{"compound": "CdI2", "system": "sheet", "method": "DFT (r2SCAN)", "IP [eV]": 6.61}
{"compound": "GaSe", "system": "2D sheet, 2L, parallel, top-layer Se over bottom-layer Ga", "method": "rev-vdW-DF2", "IP [eV]": 5.67}
{"compound": "WS2", "system": "2D sheet", "method": "PBE+D3(BJ)", "IP [eV]": 5.69}
{"compound": "Bi2S3", "system": "sheet, two layers, turned 180°, S over S", "method": "DFT (LDA)", "IP [eV]": 6.44}
{"compound": "ZrS2", "system": "sheet", "method": "rSCAN", "IP [eV]": 6.77}
{"compound": "PtSSe", "system": "sheet, two layers, turned 180°, Se over Se", "method": "DFT (PBE)", "remark": "doubtful", "IP [eV]": 5.92}
{"compound": "MoTe2", "system": "sheet, two layers, parallel, Te over Te", "method": "DFT (PBE)", "IP [eV]": 4.86}
{"compound": "Ga2SeS", "system": "2D sheet, 180°-twisted bilayer with S in the hollow position", "method": "PBE+D3(BJ)", "remark": "doubtful", "IP [eV]": 5.43}
{"compound": "SnSSe", "system": "2D sheet, bilayer, 180° twist, Se on top of Sn", "method": "PBEsol+D3(BJ)+SOC", "remark": "doubtful", "IP [eV]": 6.19}
{"compound": "PtSe2", "system": "2D sheet, 2L, parallel, top-layer Se over bottom-layer Pt", "method": "r2SCAN+rVV10", "IP [eV]": 5.56}
{"compound": "MoS2", "system": "2D sheet, 180°-twisted bilayer with S in the hollow position", "method": "DFT (LDA)", "IP [eV]": 5.64}
{"compound": "HfSe2", "system": "2D sheet, 180°-twisted bilayer with Se in the hollow position", "method": "rSCAN", "IP [eV]": 6.41}